1. transition state for the gas-phase ligand-exchange reaction TaI5 + SiH2Cl2 → TaHI4 + SiHCl2I, on the singlet potential energy surface: ωB97X-D3(BJ) magnitude of the imaginary frequency 54 cm-1, Ta-Si distance (additional bond between the two reactants) 3.25 Å, Ta-Si Mayer bond order (additional bond between the two reactants) 0.20, total Hirshfeld charge on the first reactant's atoms 0.15 e